Calculated properties

With DFT (PBEsol), we obtain for Se substituting for C (site 2 of 2) in Lu₄B₃C₄ (space group P2/m, #10) (1 in every 16 substituted) a lattice constant a of 3.369 angstrom, a cell parameter along the b axis of 3.466 angstrom, a cell parameter along the c axis of 11.87 angstrom, a mean distance between the dopant and the closest atom of 2.007 angstrom and a relative variation of the volume per atom of 2.645 %.

With DFT (PBEsol), we obtain for a neutral Ta-on-Pt antisite defect (next to 6 Se) in a sheet of Pt₃TaTeSe₇ (36-atom supercell) a DOS within ~0.4 eV of E_F of 0.211 states/eV per atom.

With HISS, we obtain for the (110) surface of Ca2Zn3Ge (space group Pmc21) (3.8 Å film) a DOS within ~0.2 eV of E_F of 0.735 states/eV per atom.

Calculations on the (100) facet of CaScTiPt₂ (space group I4̄m2, #119) (film 13.1 angstroms in thickness) with SevenNet-0 (machine-learned potential) yield an E_surf of 0.9 J/m2.

Calculations on AgAlSnSe4 (space group I-4) with DD-RSH-CAM yield a computed largest energy gap near the Fermi level of 2.517 eV and a computed E_LUMO − E_HOMO of 2.517 eV. When AgAlSnSe4 (tetragonal) is measured, the band gap is 1.85 eV.

With HSE06 hybrid DFT, we obtain for the (110) facet of Zr₄VCN₄ (space group I4mm, #107) (film 6.8 angstroms in thickness) a computed band gap E_g of 0.0 eV.

With vdW-DF3-opt1, we obtain for the (110) surface of MoIr3Al2 (space group P4/mmm) (10.2 Å film) (remark: doubtful: it includes the strain energy of another functional's geometry) an E_surf of 2.7 J/m2.

Calculations on Ti substituting for Zr in Hf3Zr3FeBi2 (space group P31m) (1 in 9) with r2SCAN-L (remark: doubtful: it includes the strain energy of another functional's geometry) yield an energy of substitution of 0.4 eV.